First-principles data

| formula | space group | case | method | volume per atom [A^3/atom] |
|---|---|---|---|---|
| monoclinic RuCoNi | C2/m | +1.5% uniaxial strain along [010] | MACE-MPA-0 (machine-learned potential) | 12.1 |